Computed values

When a substitutional Cr impurity at the Ge site in rutile GeO$_2$ in P4$_2$/mnm (charge -1, spin 3/2, about D2h symmetry, nucleus: Ge with 6 O at 1.84 to 1.92 Å, 3.43 Å from the atom with the most spin, mean of 4 alike) is calculated with HSE06 (remark: the isotropic part lacks core polarization), the isotropic ⁷³Ge hyperfine coupling a is -1.09 MHz and the axial ⁷³Ge hyperfine coupling b (A∥ = a + 2b) is -0.10 MHz.

When Li_i at the 30° Ga-core Shockley partial in GaAs in F$\bar{4}$3m (Burgers vector 1/6⟨112⟩, line along ⟨110⟩, glide plane (111), core structure: glide set, with its core atoms paired along the line, one defect per 16.0 Å of line) is calculated with dielectric-dependent r²SCAN hybrid on r²SCAN geometries (remark: the same calculation in r2SCAN missed its lab check in Si; includes the potential of a charged line, which depends on the cell), the binding energy to the dislocation (positive if they attract, charge +1) is 0.71 eV.